HSE06 run on tetragonal hafnium(IV) silicate (HfSiO4) (space group I41/amd, #141), pair made of a silicon-on-hafnium antisite and a titanium dopant on a hafnium site (Si_{Hf}–Ti_{Hf}), lowest-energy configuration for each charge state (remark: the supercell may bias an open shell's anisotropy; not checked against measurements) finished: lowest principal value of the elastic dipole (positive if it expands the crystal) (charge -1, Fermi level at the valence band top) = -23.3 eV, middle principal value of the elastic dipole (positive if it expands the crystal) (charge -1, Fermi level at the valence band top) = -15.9 eV, highest principal value of the elastic dipole (positive if it expands the crystal) (charge -1, Fermi level at the valence band top) = 5.9 eV
DD-PBE0 on HSE06 geometries run on hexagonal La2O3 (space group P-3m1), Al on La's site next to Al on La's site, charge +1, spin 1/2, about C1 symmetry, nucleus: Al with 4 O at 1.77 to 1.85 Å and 1 Al at 2.65 Å, part of the defect, 3.35 Å from the atom with the most spin finished: quadrupole coupling eQVzz/h of ²⁷Al = 11.6 MHz, net spin on the atom (in its Voronoi cell) = -0.003 electrons
PBE0-D3(BJ)/SMD//B3LYP-D4 run on wet-etch step in which aqueous NH2O⁻ breaks the Si-H bond of the silicon model cluster Si(SiH3)2(OH)-H, 3 additional explicit H₂O, etchant at 1 mol L⁻¹, associative reaction path (remark: this method missed its lab check) finished: Gibbs energy of the reactant complex relative to the separated reactants (25 °C) = -20.6 kJ/mol, Gibbs energy of the first transition state relative to the separated reactants (Si-O forms and H transfer, 25 °C) = 14.6 kJ/mol, Gibbs energy of the intermediate relative to the separated reactants (adduct, 25 °C) = -5.8 kJ/mol, Gibbs energy of the second transition state relative to the separated reactants (Si-H breaks and 2 H transfers, 25 °C) = 35.2 kJ/mol, Gibbs energy of the product complex relative to the separated reactants (25 °C) = -75.9 kJ/mol
one-shot HSE06 on r²SCAN+rVV10 orbitals and geometries run on free-standing (001) slab of polar orthorhombic (Pca21) Hf0.5Zr0.5O2 with 6 cation layers, alternating hafnium and zirconium planes, polar c axis, 2 H2O taken up for every 26 Å² of each face, faces designated by the polarization as cut (remark: not checked against measurements; the film left that phase as it relaxed, and what it became depends on the search) finished: excess energy per surface area (mean of both faces, relative to the crystal and free H2O at 0 K) = -0.152 J/m², energy relative to the bulk monoclinic (P21/c) phase and free H2O at 0 K = 24.8 meV per cation